DFT results

crystal & symmetry & system & theory & remark & ΔH$_{f}$ [eV per atom] \\
\hline
Sr$_{2}$Ni$_{6}$Sn & C2/m & - & PBEsol & - & -0.03 \\
Ag$_{2}$CoNiAl$_{4}$ & P4mm & - & PBEsol & - & -0.35 \\
Co$_{3}$Ge & Cmcm & spin-polarized, FM & RPA@PBEsol & doubtful: it includes the strain energy of another functional's geometry & -0.06 \\
Ag6SbPS6 & R3 & - & MACE-MPA-0 (machine-learned potential) & - & -0.12 \\
Mg$_{2}$La$_{2}$Sb$_{2}$N & I4/mmm & - & r2SCAN & - & -1.17 \\
Hg$_{3}$ZnS$_{2}$Te$_{2}$ & P3m1 & - & LDA & - & -0.27 \\
Sc$_{4}$P$_{3}$S & Cmmm & - & HSE06 & - & -1.85 \\
Ti2SSeTe2 & R3m & - & GAM & doubtful: it includes the strain energy of another functional's geometry & -0.44 \\
GaAl$_{4}$AsSb$_{4}$ & R3m & - & PBEsol & - & -0.13 \\
In$_{3}$AlN$_{3}$As & Pm & - & r²SCAN+rVV10 & doubtful: it includes the strain energy of another functional's geometry & -0.37 \\
Lu2Ir5B4 & Fmmm & - & PBEsol & - & -0.71 \\
Be$_{3}$Zn$_{3}$Se$_{4}$Te$_{2}$ & P3m1 & - & r2SCAN & - & -0.70 \\
LaNiAs2 & P4/nmm & - & LDA & doubtful: it includes the strain energy of another functional's geometry & -0.93 \\
CsKTeF$_{6}$ & P312 & - & HSE06 & - & -2.51 \\
Nb2CrN3 & I4/mmm & - & PET-OMat-S (machine-learned potential) & - & -0.77 \\
LaAlSiO$_{5}$ & C2/c & - & LAK & - & -3.46 \\